Calculated properties

Calculations on ZrTaSiGe3 in Pmm2, orthorhombic ((1,1) superlattice) with PET-MAD-S 1.6 (machine-learned potential) yield a K0 of 125 GPa. With SevenNet-l3i5 (machine-learned potential), we obtain for ordered Ba0.5Sr0.5AuP in I-4m2, tetragonal ((1,1) superlattice) a K0 of 52 GPa.